Simulation summary

[r²SCAN] Nb2CaO4 in Pbcm: mass per unit volume = 5.47 g/cm^3, energy above the convex hull of competing phases = -80 meV per atom, energy of cohesion = 6.69 eV/atom
[r²SCAN] (101)-oriented CoZrGe surface in Pnma (remark: on (101), with the saddle 0.42 eV below the gas): r²SCAN barrier height E_b for dissociative chemisorption of gaseous H2O = 0.00 eV